First-principles data

r2SCAN + T-matrix and Boltzmann transport gives the point defect Tiᵢ in zinc blende BP (charge state +1, 3 unpaired electrons, free-carrier scattering neglected, defect concentration 1 × 10²⁰ cm⁻³) (remark: this method missed its lab check on dopants that give free carriers; leaves out scattering by the defect's spin or reorientation) a κ_lat at 300 K with defect-induced IFC changes alone (defect mass set to zero) of 245 W m⁻¹ K⁻¹. r2SCAN + T-matrix and Boltzmann transport predicts that the point defect W(Si) in 3C-CSi (defect charge +1, spin moment 1 μ_B, 1×10²⁰ defects per cm³, phonon-electron scattering not included) (remark: this method missed its lab check on dopants that give free carriers; the defect's scattering is probably a little low; leaves out scattering by the defect's spin or reorientation; the force constants are rough) has a lattice thermal conductivity κ_L at 300 K for a boundary mean free path of 20 nm of 28.4 W m⁻¹ K⁻¹, a lattice thermal conductivity κ_L at 300 K for a boundary mean free path of 100 nm of 57.4 W m⁻¹ K⁻¹ and a lattice thermal conductivity κ_L at 300 K for a boundary mean free path of 1000 nm of 83.0 W m⁻¹ K⁻¹. PBEsol (partly with r2SCAN force constants) + T-matrix and Boltzmann transport predicts that the point defect Gd(Ga) in β-Ga₂O₃ (space group C2/m) (neutral defect on the octahedrally coordinated Ga site, orientation-averaged) (remark: the same calculation in r2SCAN missed its lab check) has a lattice thermal conductivity κ_L (300 K, 1e17 defects/cm³) of 17.0 W m⁻¹ K⁻¹, a phonon heat conductivity for 1 × 10¹⁸ defects per cubic centimetre at 300 K of 16.8 W m⁻¹ K⁻¹, a lattice thermal conductivity (LTC) with 1 × 10^19 defects/cm^3 at T = 300 K of 15.9 W m⁻¹ K⁻¹, a lattice heat conductivity for 1 × 10²⁰ defects per cubic centimetre at 300 K of 12.3 W m⁻¹ K⁻¹ and a phonon thermal conductivity at 300 K and a defect density of 1 × 10²¹ cm⁻³ of 6.32 W m⁻¹ K⁻¹. r2SCAN + T-matrix and Boltzmann transport gives the point defect Nᵢ in wurtzite OZn (space group P6₃mc) (defects with charge +1 and 2 unpaired electrons, no phonon scattering by free carriers, mean over crystal directions) (remark: this method missed its lab check on dopants that give free carriers; the defect's scattering is probably a little low; leaves out scattering by the defect's spin or reorientation; rough, as an atom is too loosely held to be harmonic) a lattice thermal conductivity κ_L (300 K, 1e17 defects/cm³) of 48.1 W m⁻¹ K⁻¹, a phonon heat conductivity for 1 × 10¹⁸ defects per cubic centimetre at 300 K of 47.9 W m⁻¹ K⁻¹, a lattice thermal conductivity (LTC) with 1 × 10^19 defects/cm^3 at T = 300 K of 46.0 W m⁻¹ K⁻¹, a lattice heat conductivity for 1 × 10²⁰ defects per cubic centimetre at 300 K of 35.7 W m⁻¹ K⁻¹ and a phonon thermal conductivity at 300 K and a defect density of 1 × 10²¹ cm⁻³ of 17.7 W m⁻¹ K⁻¹. r2SCAN + T-matrix and Boltzmann transport predicts that the point defect Cᵢ in periclase (MgO) (defects of charge +4 at 1 × 10²⁰ cm⁻³, no scattering by free electrons or holes) (remark: this method missed its lab check on dopants that give free carriers; the defect's scattering is probably a little low) has a κ_lat at 300 K with defect-induced IFC changes alone (defect mass set to zero) of 33.1 W m⁻¹ K⁻¹. HSE06 (partly with r2SCAN force constants) + T-matrix and Boltzmann transport gives the point defect Se(N) in beta-N₄Si₃ (site: N 2c (3-fold axis), charge state: -1, 1E20 defects/cc, w/o free-carrier scattering, directional avg.) (remark: the same calculation in r2SCAN missed its lab check on dopants that give free carriers; may not be converged in the phonon mesh; this method makes the pure crystal's conductivity far too high) a LTC at 300 K with the defect modelled solely by its mass difference ΔM of 110 W m⁻¹ K⁻¹. HSE06 (partly with r2SCAN force constants) + T-matrix and Boltzmann transport predicts that interstitial B in diamond cubic Si (space group Fd-3m) (charge -1, no free-carrier scattering, 1e20 defects/cm³) (remark: the same calculation in r2SCAN missed its lab check on dopants that give free carriers; rough, as its electronic state depends on the k-points) has a κ_lat at 300 K with defect-induced IFC changes alone (defect mass set to zero) of 79.7 W m⁻¹ K⁻¹. HSE06 (partly with r2SCAN force constants) + T-matrix and Boltzmann transport gives the point defect Cuᵢ in rutile O₂Sn (spin-1/2 defect with q = +2, phonon-electron scattering omitted, mean over crystal directions) (remark: the same calculation in r2SCAN missed its lab check on dopants that give free carriers; the defect's scattering is probably a little low; leaves out scattering by the defect's spin or reorientation) a lattice thermal conductivity κ_L (300 K, 1e17 defects/cm³) of 47.7 W m⁻¹ K⁻¹, a phonon heat conductivity for 1 × 10¹⁸ defects per cubic centimetre at 300 K of 47.3 W m⁻¹ K⁻¹, a lattice thermal conductivity (LTC) with 1 × 10^19 defects/cm^3 at T = 300 K of 44.2 W m⁻¹ K⁻¹, a lattice heat conductivity for 1 × 10²⁰ defects per cubic centimetre at 300 K of 29.8 W m⁻¹ K⁻¹ and a phonon thermal conductivity at 300 K and a defect density of 1 × 10²¹ cm⁻³ of 12.0 W m⁻¹ K⁻¹.